{"compound": "Y2NiAg", "space_group": "P21/m", "method": "r²SCAN", "free-carrier plasma frequency [eV]": 3.64, "RMS Fermi velocity [×10⁵ m/s]": 4.28, "ρ·λ [×10⁻¹⁶ Ω m²]": 16.9, "ωp,min [eV]": 2.87, "ωp,max [eV]": 4.18, "ρ × λ (best axis) [×10⁻¹⁶ Ω m²]": 13.1}